First-principles data

CuInSn (R3̄m) by OFR2 -> density of states within about 0.4 eV of the Fermi energy 0.374 states/eV per atom
SrLaPd2As2 (Imm2) by r2SCAN+SOC -> density of states within about 0.4 eV of the Fermi energy 0.326 states/eV per atom
ordered Sn₀.₁₂₅Ge₀.₈₇₅ (Pm), point defect P_Ge (site 14 of 14), 7.14% P by HSE06 -> density of states within about 0.4 eV of the Fermi energy 0.159 states/eV per atom
Rb₂PdAgF₆ (I4/mmm) by HSE03 (remark: doubtful: a missing or small moment may come from starting with too little spin, or none) -> density of states within about 0.4 eV of the Fermi energy 0.227 states/eV per atom
ordered LaSe₀.₇₅S₀.₂₅ (Pm3̄m) by r2SCAN -> density of states within about 0.4 eV of the Fermi energy 0.540 states/eV per atom, maximum zone-centre vibrational frequency of the computational cell 209.9 cm⁻¹, energy relative to the composition-weighted average of LaS and LaSe in their Fm3̄m forms 14.05 meV/atom
γ-CuTi-type TiAg, point defect Ta_Ti, 1 in 16 by HSE06 -> density of states within about 0.4 eV of the Fermi energy 0.370 states/eV per atom
FeCoPtNi (I4̄m2) by PBEsol -> density of states within about 0.4 eV of the Fermi energy 0.978 states/eV per atom, spin polarisation in the vicinity of the Fermi level -41.72 %, maximum site-projected spin moment 2.833 μ_B
Ti₁₃Ni₂ (P1̄), point defect Mo_Ti (next to 3 Ni and 11 Ti), 3.85% Mo by LDA -> density of states within about 0.4 eV of the Fermi energy 1.334 states/eV per atom
MgRuAs (P-62m), neutral As vacancy (next to 3 Mg and 6 Ru), 54-atom cell by r2SCAN -> density of states within about 0.4 eV of the Fermi energy 0.488 states/eV per atom
HfTa₂MoC₃ (R3m), point defect Ti_Ta (site 1 of 2), 1 in 8 by HSE06 -> density of states within about 0.4 eV of the Fermi energy 0.163 states/eV per atom
Nb₃W₃Mo (Cm) by r2SCAN -> density of states within about 0.4 eV of the Fermi energy 0.597 states/eV per atom
ScZr2Fe (P4mm), neutral Zr-on-Sc antisite, 32-atom cell by PBEsol -> density of states within about 0.4 eV of the Fermi energy 1.089 states/eV per atom
Nb₃Mo₁₃ (Pm3̄m) by rev-vdW-DF2 -> density of states within about 0.4 eV of the Fermi energy 0.520 states/eV per atom
TiCoSi (P6̄2m), point defect Li_Co, 1 in 9 by r2SCAN+rVV10 -> density of states within about 0.4 eV of the Fermi energy 0.616 states/eV per atom
Au₆Cu (P4/mmm) by vdW-DF3-opt1 -> density of states within about 0.4 eV of the Fermi energy 0.271 states/eV per atom
Ag₂CuAlSe₄ (I4̄), point defect Mg_Cu, 1 in 4 by EV93 -> density of states within about 0.4 eV of the Fermi energy 0.587 states/eV per atom
CoPt₃ (I4/mmm), point defect Ir_Co, 1 in 8 by HSE06 -> density of states within about 0.4 eV of the Fermi energy 0.604 states/eV per atom, spin polarisation in the vicinity of the Fermi level -32.65 %, M_tot per cell 26.85 μ_B, maximum site-projected spin moment 2.474 μ_B
ordered CuSe₀.₅Te₀.₅ (I4̄2d) by r2SCAN -> density of states within about 0.4 eV of the Fermi energy 0.703 states/eV per atom
V₃B₂ (P4/mbm), point defect Ni_V (12-fold site), 8.33% Ni by HSE06 -> density of states within about 0.4 eV of the Fermi energy 0.338 states/eV per atom
Ta₃Si₅Ge (C2) by r2SCAN -> density of states within about 0.4 eV of the Fermi energy 0.279 states/eV per atom, G_Hill 148.1 GPa, Hill-averaged Young's modulus 352.9 GPa, energy relative to the composition-weighted average of TaSi₂ and TaGe₂ in their P6422 forms 12.00 meV/atom, Poisson's ratio (Hill) 0.191, longitudinal wave speed cL in a polycrystal 6.389 km s⁻¹
Ru₂NiAg (Cmmm), point defect In_Ag, 1 in 9 by rev-vdW-DF2 -> density of states within about 0.4 eV of the Fermi energy 1.444 states/eV per atom
CsAgCl3 (I4/mmm), Ba substituting for Cs, 1 in 6 by PBEsol -> density of states within about 0.4 eV of the Fermi energy 0.240 states/eV per atom
AgCuPS₄ (I4̄), point defect Ge_P, 1 in 5 by HSE06 -> density of states within about 0.4 eV of the Fermi energy 0.500 states/eV per atom
MgFeRh₄Al₂ (P4/mmm), point defect Zn_Al (site 1 of 2), 1 in 8 by r2SCAN -> density of states within about 0.4 eV of the Fermi energy 0.254 states/eV per atom, spin polarisation in the vicinity of the Fermi level 5.80 %, M_tot per cell 17.76 μ_B, maximum site-projected spin moment 3.436 μ_B
HfCoAl5 (P4/mmm), neutral Hf-on-Al antisite (12-fold site), 28-atom cell by r2SCAN -> density of states within about 0.4 eV of the Fermi energy 0.378 states/eV per atom
ordered Ta₀.₂₅Nb₀.₇₅Al₃ (P2/m), point defect Ni_Al (site 1 of 6), 1 in 24 by HSE06 -> density of states within about 0.4 eV of the Fermi energy 0.220 states/eV per atom, spin polarisation in the vicinity of the Fermi level -3.00 %, M_tot per cell 1.142 μ_B, maximum site-projected spin moment 0.943 μ_B
Rh₃Sn₄ (R3̄m) by r2SCAN -> density of states within about 0.4 eV of the Fermi energy 0.435 states/eV per atom
Cs₂HgF₅ (P4/mmm) by r2SCAN+SOC -> density of states within about 0.4 eV of the Fermi energy 0.439 states/eV per atom
Y₂NbIr₃ (P6₃/mmc), point defect Gd_Y, 1 in 12 by r2SCAN -> density of states within about 0.4 eV of the Fermi energy 0.633 states/eV per atom, spin polarisation in the vicinity of the Fermi level 0.24 %, M_tot per cell 7.143 μ_B, maximum site-projected spin moment 6.831 μ_B
D03 Fe3Ga (Fm-3m), Ge substituting for Fe (next to 8 Fe), 16.7% Ge by v2-sregTM -> density of states within about 0.4 eV of the Fermi energy 1.022 states/eV per atom, spin polarisation in the vicinity of the Fermi level -23.24 %, M_tot per cell 6.759 μ_B, maximum site-projected spin moment 2.598 μ_B
LaPd (P2₁/m) by r2SCAN -> density of states within about 0.4 eV of the Fermi energy 0.747 states/eV per atom
Ti₃Sn (#221), K incorporated on the Ti sublattice, 1 in 24 by HSE06 -> density of states within about 0.4 eV of the Fermi energy 0.879 states/eV per atom